Computed values

Task: estimate the PBEsol ΔSCF on r²SCAN+rVV10 geometries result for a Cl atom (in ClMoO2; bonded to Mo) of the adsorbed product of the step MoO2Cl2 → MoO2Cl* + Cl* on clean (111) surface of aluminum (surface coverage 0.91 nm⁻²) (remark: not checked against measurements; not fully relaxed in its magnetic state; the product may have lower forms).
Answer: Cl 2p3/2 core-level shift (CLS) from Cl bound to Mo in gas-phase MoO2Cl2 after conversion to the vacuum scale by adding the adsorbate-free surface's work function -4.30 eV

Q: What does HSE06 ΔSCF on r²SCAN+rVV10 geometries give for a Cl atom (in Cl3Hf; bonded to Hf; Cl-Hf 2.43 Å; one of 2 alike) of the adsorbed product of the step O-H* + HfCl4 → O-HfCl3* + HCl on (OH + H)/GaAs(110) (one Ga-OH bond per top Ga, one As-H bond per top As) (surface coverage 0.74 nm⁻²) (remark: not checked against measurements; the surface is metastable, as it has a lower form; the product may have lower forms)?
A: The Cl 2p3/2 XPS chemical shift referenced to the Cl atom bonded to Hf in the free HfCl4 molecule is -2.86 eV.

Task: estimate the r²SCAN ΔSCF on r²SCAN+rVV10 geometries result for a Cl atom (in Cl3Hf; bonded to Hf, and to Ga of the surface) of the adsorbed product of the step O-H* + HfCl4 → O-HfCl3* + HCl on amorphous InGaZnO4 with 6.9 OH groups/nm² (surface coverage 0.86 nm⁻²) (remark: not checked against measurements; one small patch, and a learned potential made the glass; the surface is metastable, as it has a lower form; the product may have lower forms).
Answer: Cl 2p3/2 XPS chemical shift referenced to the Cl atom bonded to Hf in the free HfCl4 molecule -2.14 eV, Cl 2p3/2 binding-energy shift excluding final-state relaxation, relative to Cl bound to Hf in gaseous HfCl4 -0.83 eV and final-state term of ΔBE(Cl 2p3/2) vs. gas-phase HfCl4 (reference Cl bonded to Hf) -1.31 eV

Task: estimate the r²SCAN ΔSCF on r²SCAN+rVV10 geometries result for a Cl atom (in C2H6ClSi; bonded to Si, and to Al of the surface) of reacted SiMe2Cl2 (split into C2H6ClSi (on Al and Ni) and Cl (on Al and Ni)) on clean NiAl(110) slab (surface coverage 1.08 nm⁻²) (remark: not checked against measurements; other products may be lower).
Answer: core-level Cl 2p3/2 binding-energy shift (relative to Cl bonded to Si in gaseous SiMe2Cl2, after adding the adsorbate-free surface's work function) -1.85 eV, initial-state part of the Cl 2p3/2 shift (relative to Cl bonded to Si in gaseous SiMe2Cl2, after adding the adsorbate-free surface's work function) 0.83 eV and final-state (screening) part of the Cl 2p3/2 shift (relative to Cl bonded to Si in gaseous SiMe2Cl2, after adding the adsorbate-free surface's work function) -2.68 eV

Task: estimate the RPBE ΔSCF on r²SCAN+rVV10 geometries result for a Cl atom (bonded to Si, and to Ti of the surface) of intact adsorbed SiMe3Cl on clean TiN(100) slab (surface coverage 0.86 nm⁻²) (remark: not checked against measurements; at best metastable, as a reacted form is lower; the hole is probably overscreened in this small cell).
Answer: core-level Cl 2p3/2 binding-energy shift (relative to Cl bonded to Si in gaseous SiMe3Cl, after adding the adsorbate-free surface's work function) -1.37 eV

Q: What does HSE06 ΔSCF on r²SCAN+rVV10 geometries give for a Cl atom (bonded to Al, and to Hf of the surface) of intact adsorbed AlCl3 on amorphous HfO2 with 6.7 OH groups/nm² (surface coverage 0.84 nm⁻²) (remark: not checked against measurements; one small patch, and a learned potential made the glass; a bond of the surface opens)?
A: The Cl 2p3/2 XPS chemical shift referenced to the Cl atom bonded to Al in the free AlCl3 molecule is -2.66 eV.

Q: What does PBEsol ΔSCF on r²SCAN+rVV10 geometries give for a Cl atom (in Cl3Hf; bonded to Hf; one of 3 alike) of the adsorbed product of the step O-H* + HfCl4 → O-HfCl3* + HCl on surface of dried amorphous SiO2, with exposed Si atoms under strain and 1.4 free OH per square nanometre (surface coverage 0.69 nm⁻²) (remark: not checked against measurements; one small patch, and a learned potential made the glass; the surface is metastable, as it has a lower form; the product may have lower forms)?
A: The Cl 2p3/2 XPS chemical shift referenced to the Cl atom bonded to Hf in the free HfCl4 molecule is -0.80 eV.

Task: estimate the PBEsol ΔSCF on r²SCAN+rVV10 geometries result for a Cl atom (bonded to Mo; one of 2 alike) of intact adsorbed MoO2Cl2 on Si(100)-2×1 surface saturated with H–Si–Si–OH dimers, all oriented the same way within a row (surface coverage 0.85 nm⁻²) (remark: not checked against measurements; at best metastable, as a reacted form is lower; less sure, as electrons probably drifted into a level that the hole pulls down).
Answer: Cl 2p3/2 XPS chemical shift referenced to the Cl atom bonded to Mo in the free MoO2Cl2 molecule -2.90 eV

Task: estimate the PBEsol ΔSCF on r²SCAN+rVV10 geometries result for a Cl atom (bonded to 2 Zr of the surface) of reacted SiH2Cl2 (split into ClH2Si (on O and Zr) and Cl (on Zr)) on bare m-ZrO2(-111) surface (surface coverage 0.75 nm⁻²) (remark: not checked against measurements; other products may be lower).
Answer: Cl 2p3/2 XPS chemical shift referenced to the Cl atom bonded to Si in the free SiH2Cl2 molecule -3.08 eV

Task: estimate the PBEsol ΔSCF on r²SCAN+rVV10 geometries result for a Cl atom (bonded to W; Cl-W 2.31 Å) of intact adsorbed WCl5 on Ir(111), with a quarter layer of O in fcc hollows (2×2) (coverage 0.98 per nm²) (remark: not checked against measurements; a bond of the surface opens).
Answer: Cl 2p3/2 core-level shift (CLS) from Cl bound to H in gas-phase HCl after conversion to the vacuum scale by adding the adsorbate-free surface's work function -3.75 eV

Q: What does PBEsol ΔSCF on r²SCAN+rVV10 geometries give for a Cl atom (bonded to Hf, and to Co of the surface; one of 2 alike) of intact adsorbed HfCl4 on clean (0001) surface of cobalt (surface coverage 1.19 nm⁻²) (remark: not checked against measurements)?
A: The Cl 2p3/2 core-level shift (CLS) from Cl bound to Hf in gas-phase HfCl4 after conversion to the vacuum scale by adding the adsorbate-free surface's work function is -2.47 eV.

Q: What does r²SCAN ΔSCF on r²SCAN+rVV10 geometries give for a Cl atom (bonded to 3 Mo of the surface) of the adsorbed product of the step BCl3 → BCl2* + Cl* on bare Mo(110) (coverage 0.89 per nm²) (remark: not checked against measurements; the product may have lower forms)?
A: The Cl 2p3/2 core-level shift (CLS) from Cl bound to B in gas-phase BCl3 after conversion to the vacuum scale by adding the adsorbate-free surface's work function is -2.83 eV, the initial-state contribution to the Cl 2p3/2 core-level shift relative to Cl bonded to B in gas-phase BCl3, with the work function of the adsorbate-free surface added is 0.59 eV and the final-state contribution to the Cl 2p3/2 core-level shift relative to Cl bonded to B in gas-phase BCl3, with the work function of the adsorbate-free surface added is -3.42 eV.